{"formula": "Ag3BO3", "sg": "R-3c", "case": "electrons", "xc": "HSE06+SOC", "highest power factor over relaxation time (300 K) [×10¹⁰ W/(m K² s)]": 3.2, "highest power factor over relaxation time (600 K) [×10¹⁰ W/(m K² s)]": 8.7, "highest power factor over relaxation time (900 K) [×10¹⁰ W/(m K² s)]": 16}
{"formula": "Cd3O2Cl2", "sg": "#14", "xc": "HSE", "electronic permittivity": 3.89, "refractive index": 1.97, "birefringence": 0.055, "reflectance below the gap": 0.107, "electronic polarisability [Å³ per formula unit]": 15.2}
{"formula": "PtCa2O4", "sg": "#55", "case": "at 600 K", "xc": "r²SCAN", "median free path (heat carriers) [nm]": 15, "median speed (heat carriers) [km/s]": 3.1, "median lifetime (heat carriers) [ps]": 4.7}
{"formula": "Ba2GeTe4", "sg": "#40", "xc": "r2SCAN+rVV10", "volume [Å³ per atom]": 38.7}
{"formula": "TlNaF4", "sg": "#152", "xc": "r²SCAN", "remark": "without LO-TO splitting", "highest zone-center phonon [cm⁻¹]": 455}
{"formula": "Ba2H3Br", "sg": "P-3m1", "xc": "r²SCAN", "energy above hull [meV/atom]": 0.0, "cohesive energy [eV/atom]": 3.23, "density [g/cm³]": 4.53}
{"formula": "C4H7ON", "sg": "P-1", "xc": "r2SCAN+rVV10", "mean phonon frequency (C) [cm-1]": 851, "mean phonon frequency (H) [cm-1]": 1695, "mean phonon frequency (O) [cm-1]": 473, "mean phonon frequency (N) [cm-1]": 731}
{"formula": "Yb2O2S (ytterbium oxysulfide)", "sg": "#164", "xc": "r²SCAN", "formation energy [eV per atom]": -3.08}